LAK on r²SCAN geometries gives an O atom (bonded to 2 In and 1 Ga; 2.60 Å from the defect) at an O vacancy holding two H (charge 0; as two H on metals; the missing O was bonded to 3 In and 1 Zn; nearest metals Zn at 1.9 Å, In at 2.2 Å, In at 2.2 Å, In at 2.3 Å and Zn at 3.0 Å) in InGaZnO$_4$ in the amorphous state (remark: such values missed their lab check; a learned potential made the glass) a quadrupole coupling C_Q of ¹⁷O of 3.46 MHz.
scalar-relativistic LDA gives an isolated pair of neutral Ni and Ag atoms (lowest electronic state found, head-on collision, by centre-of-mass energy) (remark: not checked against measurements) a distance of closest approach (at 1 eV) of 1.757 Å, a distance of closest approach (at 3 eV) of 1.675 Å, a distance of closest approach (at 10 eV) of 1.514 Å, a distance of closest approach (at 30 eV) of 1.313 Å, a distance of closest approach (at 100 eV) of 1.061 Å and a distance of closest approach (at 300 eV) of 0.828 Å.
PBEsol predicts that S substituting for Mo at the metastable form of the coincidence interface of tetragonal MoSi2(110) with O-terminated α-quartz SiO2(0001) (area per solute 1.59 nm², supercell with 9:7 surface cells, rotation angle 19°, in-plane strains in SiO$_2$ of 4.4% and 4%) (remark: the same calculation in r2SCAN missed its lab check; an idealized interface, with no sites tried inside the SiO2; the partner has distorted; the clean interface may be only metastable; the conductor would break within itself first; the fracture surfaces are metastable; the bare oxygen-rich face may have a lower form) has a Rice-Wang change in the work of separation per solute atom (negative if embrittling) (solute on the MoSi2 fracture surface) of -0.16 eV.
r²SCAN+rVV10 gives tBuCOOH adsorbed on amorphous SiO2 with 4.1 Si-CH3 per nm² (coverage 0.69 per nm², intact) (remark: not checked against measurements; one small patch, and a learned potential made the glass; at best metastable, as a reacted form is lower in r2SCAN+rVV10) an adsorption energy (negative if bound) of -0.60 eV.
r²SCAN+rVV10 gives NO on fluorinated monoclinic HfO$_2$($\bar{1}$11) with 18.3 F/nm² (adsorbed without dissociation, 0.76/nm²) (remark: the surface is metastable, as it has a lower form) a shortest bond from adsorbate N to surface Hf of 2.67 Å and a largest change in N-O bond length on adsorption of -0.011 Å.
B2GP-PLYP-D3(BJ)//ωB97X-D3(BJ) predicts that gaseous CoCl2(PMe3) (name: dichloro(trimethylphosphine)cobalt) (remark: the doublet is spin-contaminated, so the true gap may differ much) has an electronic energy of the doublet relative to the quartet of 0.60 eV.
r²SCAN+rVV10//rev-vdW-DF2 predicts that SiH2F adsorbed on Si/Ti-terminated C54-TiSi2(131) (axes a < b < c) (remark: the same calculation in rev-vdW-DF2 missed its lab check) has a formation energy (against HF(g), SiH4(g) and H2(g)) of -2.90 eV.
ωB97M(2)//PBE0-D3(BJ) predicts that the gas-phase reaction ZnF2 + H2O → ZnF(OH) + HF (remark: not checked against measurements) has a reaction enthalpy at 298 K of 22.5 kJ/mol.
LAK on r²SCAN geometries predicts that an O atom (bonded to 4 In at 2.11 to 2.33 Å) in amorphous In-Ga-Zn oxide (In:Ga:Zn = 4:1:1) (defect-free, quenched sample 3) (remark: such values missed their lab check; a learned potential made the glass) has a quadrupole coupling C_Q of ¹⁷O of -1.62 MHz.
r²SCAN gives polar orthorhombic Hf$_{0.5}$Zr$_{0.5}$O$_2$ with Ge substituting for 6.25% of the cations ((001)-oriented film, ε = +1% (biaxial), one Hf$_{15}$Zr$_{15}$Ge$_2$O$_{64}$ special quasirandom structure, monodomain, x1 along the long cell axis, x3 along P referenced to fluorite) (remark: not checked against measurements) a piezoelectric constant e33 of -2.17 C/m², a piezoelectric constant e31 of -3.46 C/m², a piezoelectric constant e32 of -1.88 C/m², a piezoelectric constant e15 of -0.68 C/m² and a piezoelectric constant e24 of 0.68 C/m².
harmonic transition-state theory on rev-vdW-DF2 predicts that the surface step Sc(CH$_3$)Br$_2$* + H* → ScBr$_2$* + CH$_4$* on the Al/Sc-terminated (111) face of Al$_3$Sc (remark: this method missed its lab check on barriers; the saddle is only one stage's, and another may be higher; DFT didn't follow the whole path) has a log10 of the forward rate constant in s⁻¹ (200 °C, per site at unit coverages) of 4.6, a log10 of the forward rate constant in s⁻¹ (300 °C, per site at unit coverages) of 6.1, a log10 of the forward rate constant in s⁻¹ (400 °C, per site at unit coverages) of 7.2 and a log10 of the backward rate constant in s⁻¹ (300 °C, per site at unit coverages) of 6.1.
rev-vdW-DF2 gives the reaction Al(CH3CH(CH2)CH3)(CH2CHCH2)* → Al(CH3CH(CH2)CH3)* + CH2CHCH2* on Al/Rh-terminated RhAl(110) (remark: this method missed its lab check) an activation barrier from the adsorbed reactant of 0.19 eV.
HSE06 gives an O vacancy with added H near the interface of amorphous Al2O3 on amorphous InGaZnO4 (1.2 Å into the amorphous Al2O3 from interface 1) (remark: one site in one model; includes a wider rearrangement of the stack; a lower structure may be missing; the passivant doesn't stay bonded at the defect; not checked against measurements) a binding energy (positive if bound) relative to a free H atom (charge +2 before and after) of 1.48 eV, a binding energy (positive if bound) relative to a free H atom (Fermi level at the VBM of amorphous InGaZnO4) of 5.73 eV, a binding energy (positive if bound) relative to a free H atom (Fermi level at mid-gap of amorphous InGaZnO4) of 4.42 eV and a binding energy (positive if bound) relative to a free H atom (Fermi level at the CBM of amorphous InGaZnO4) of 3.10 eV.
LC-ωPBE-D3(BJ)/SMD//B3LYP-D4 gives aqueous-phase Si–N bond breaking by NH$_3$ in silicon nitride modeled by the SiF$_3$-NHSiH$_3$ cluster (3 additional explicit H₂O, etchant at 1 mol L⁻¹, associative reaction path) (remark: this method missed its lab check; ωB97M-V's Si-N barriers are far below those from measured etch rates) a Gibbs energy barrier at 25 °C (largest rise from the reactants or any minimum reached first) of 53.3 kJ/mol and a log10 of the Eyring rate per bond in s⁻¹ (25 °C, 1 mol/L of etchant) of 3.5.
rev-vdW-DF2 predicts that the reaction N2H4* → 2 NH2* on Mo(110) precovered with 1.7 (Cp) per nm² (1.75 nm² cell) has a N-N distance in the transition state (breaking bond) of 1.75 Å, a magnitude of the transition state's imaginary frequency (rigid slab) of 566 cm-1, a net Bader charge on the adsorbate in the transition state of -0.24 e and a zero-point correction to the forward barrier of -0.10 eV.
detailed balance with unit sticking on r²SCAN+rVV10//rev-vdW-DF2 predicts that CH3I adsorbed on Co(0001) (remark: the same calculation in rev-vdW-DF2 missed its lab check on binding energies) has a log10 of the desorption rate constant in s⁻¹ (200 °C) of 4.1, a log10 of the desorption rate constant in s⁻¹ (300 °C) of 5.9 and a log10 of the desorption rate constant in s⁻¹ (400 °C) of 7.1.
r²SCAN+rVV10 gives the etch step *NbOF + *F → NbOF2(g) (the Nb is an adatom, and takes F from the terrace) on Nb(110) + 0.8 F nm⁻² (terrace) (1.23 nm² supercell) (remark: not checked against measurements) a reaction energy (to the adsorbed products, before desorption) of 0.58 eV.
transition-state theory on RPBE with r²SCAN+rVV10's prefactor gives a single W adatom on Cu(100) with Al in a quarter of its top layer (remark: not checked against measurements; the adatom is metastable, as it's lower once it enters or rearranges the surface; functionals disagree on its spin; the added element's arrangement is assumed) a rate per path of hopping in the easiest direction (25 °C) of 4.0 s⁻¹, a rate per path of hopping in the easiest direction (100 °C) of 950 s⁻¹, a rate per path of hopping in the easiest direction (250 °C) of 480000 s⁻¹ and a rate per path of hopping in the easiest direction (400 °C) of 1.5e+07 s⁻¹.
r²SCAN+rVV10 gives the removal of one surface atom as GeBr3(g) on initially unpassivated, dimerized germanium (100) in the buckled p(2×2) structure, after adsorbing 9.4 bromine atoms per nm² (1.28 nm² supercell) (remark: not checked against measurements; a rebuilt layer, which a real surface needn't reach; an upper bound) a removal energy (at the easiest site found, with any ligands taken from the surface) of 1.91 eV.
ωB97M-V//ωB97X-D3(BJ) gives the gas-phase dissociative electron attachment e⁻ + C4F10 → n-C4F9 + F⁻ (parent molecule: decafluorobutane) (remark: not checked against measurements) a thermochemical threshold energy at 0 K of 1.98 eV.
LAK on r²SCAN geometries predicts that an In atom (neighbours O at 2.15, 2.16, 2.19, 2.20 and 2.32 Å; nearest metal In at 3.09 Å; 2.14 Å from the defect) with the most spin in its sphere at an O vacancy (charge +1; the missing O was bonded to 4 In; nearest metals In at 2.1 Å, In at 2.2 Å, In at 2.3 Å, In at 2.7 Å and Ga at 3.6 Å) in a-InGaO (In:Ga = 2:1) (remark: a learned potential made the glass; this form is never the stable one in HSE06) has a net s spin on the atom (in its PAW sphere) of 0.069 electrons, a net p spin on the atom (in its PAW sphere) of 0.065 electrons and a net d spin on the atom (in its PAW sphere) of 0.009 electrons.
ωB97X-D3(BJ) gives gaseous Ru(dmae)2 (name: bis(2-dimethylaminoethoxo)ruthenium) (remark: a ground state's spin is unsure) a zero-point energy of 7.974 eV.
ωB97M-V//ωB97X-D3(BJ) predicts that cleavage of the BBr$_2$–Cl bond in gas-phase BClBr$_2$ (remark: not checked against measurements) has a bond dissociation energy at 0 K of 5.13 eV.
PBEsol with a finer k-mesh on r²SCAN+rVV10 geometries gives a shorted capacitor of wurtzite AlN (0001) between Si-ended NiSi2(111) electrodes (8 cation planes thick, fluorite-type NiSi2 strained to fit the film, abrupt single-domain model) (remark: the same calculation in HSE06 missed its lab check; the electrode is strained by up to 5.8%; an electrode reconstructed) an electron barrier (interface that the polarization points away from) of 1.49 eV, an electron barrier (interface that the polarization points toward) of 2.35 eV, a hole barrier (interface that the polarization points away from) of 2.75 eV and a hole barrier (interface that the polarization points toward) of 1.90 eV.
r²SCAN+rVV10//rev-vdW-DF2 predicts that CH$_3$CC(a) → CH$_2$CC(a) + H(a) on the Al-terminated (100) face of RuAl (remark: the same calculation in rev-vdW-DF2 missed its lab check) has an activation barrier from the adsorbed reactant of 1.60 eV.
HSE06 on r²SCAN+rVV10 geometries predicts that yttrium-doped Hf$_{0.5}$Zr$_{0.5}$O$_2$ in the polar Pca2_1 phase, Y on 6.25% of cation sites with compensating V_O on 1.56% of O sites (biaxially strained (+2%) (001) film, single Hf$_{15}$Zr$_{15}$Y$_2$O$_{63}$ SQS, coherent polarization reversal by exchange of the polar and nonpolar spacer layers) (remark: not checked against measurements; the path passes a structure below both polar states; probably an upper bound; may be too low, as this method's own top may lie elsewhere) has a switching barrier of 7.2 meV per formula unit.
r²SCAN+rVV10//rev-vdW-DF2 gives the reaction Ir(EtCp)(cod)* → Ir(cyclo[CCH2CH2CHCHCH2CH2CH])(EtCp)* + H* on Ir(111) precovered with 0.6 (EtCp) per nm² (1.61 nm² cell, cod: 1,5-cyclooctadiene) (remark: the same calculation in rev-vdW-DF2 missed its lab check on clean surfaces' barriers; any barrier to entering the layer is left out) an energy of the transition state relative to the gas-phase reactant of -1.09 eV.
r²SCAN with spin–orbit coupling predicts that half-Heusler MgPdSb (remark: not checked against measurements) has a product ρλ of resistivity and mean free path (constant mean free path) of 11.8 ×10⁻¹⁶ Ω m².
harmonic transition-state theory on optB88-vdW//rev-vdW-DF2 gives the reaction BH2* → BH* + H* on Ru(10-15) (remark: the same calculation in rev-vdW-DF2 missed its lab check on barriers) a log10 of the forward rate constant in s⁻¹ (200 °C) of 11.7, a log10 of the forward rate constant in s⁻¹ (300 °C) of 12.0, a log10 of the forward rate constant in s⁻¹ (400 °C) of 12.2 and a log10 of the backward rate constant in s⁻¹ (300 °C, per site at unit coverages) of 10.1.
r²SCAN+rVV10 gives one HF molecule in amorphous Si$_{40}$O$_{40}$N$_{18}$C$_{10}$H$_{14}$ cell representing SiOCN with 11 at.% H (deepest energy well in a single cell, centered 1.83 Å from the closest atom of the undisturbed matrix, with a closest contact of 1.45 Å between H and N) (remark: not checked against measurements; the glass is a bond-switching model; for the intact gas, which may also react with the glass) a solution energy (from the free gas, negative if bound) of -0.83 eV and a zero-point correction to the solution energy of 0.05 eV.
r²SCAN+rVV10 gives V grown pseudomorphically on W(100) (3 ML thick) (remark: the slab's magnetism may be an artefact) a work function of 3.83 eV, a shortest distance from the first layer to substrate W of 2.69 Å, a Bader charge per atom of the first layer of 0.56 e, a magnitude of the top layer's Hirshfeld spin moment per atom of 1.48 μB and a top layer's d-band centre relative to the Fermi level of 0.80 eV.
HSE06 gives the Mo interstitial ($\mathrm{Mo_{i}}$) in gallium(III) nitride (net magnetization 3 μB (q = +3), 2 μB (q = +2)) (remark: such energies were too low in their lab check) a vertical emission energy if radiative (electron capture at charge +3) of 0.95 eV, a vertical photoionization energy (electron release from charge +2) of 2.37 eV, a vertical emission energy if radiative (hole capture at charge +2) of 0.84 eV and a vertical photoionization energy (hole release from charge +3) of 2.26 eV.